- Ruddlesden–Popper Ti3La2K2O10: r2SCAN electron effective mass mn* (density of states) 1.2 m0, effective density of states in the conduction band at 300 K 3.2e+19 cm⁻³, gap to the next-higher conduction band 0.38 eV, hole effective mass 3.3 m0, density of states effective mass of holes 8.1 m0, valence-band effective DOS at 300 K 5.8e+20 cm⁻³
- CsZn2NpCl8 in R-3: r2SCAN+rVV10 electron effective mass mn* (density of states) 21 m0, effective density of states in the conduction band at 300 K 2.5e+21 cm⁻³, separation between the lowest conduction band and the next one of the same spin 0.12 eV, energy of the opposite-spin conduction band minimum above the CBM 0.80 eV, density of states effective mass of holes 19 m0, valence-band effective DOS at 300 K 2.1e+21 cm⁻³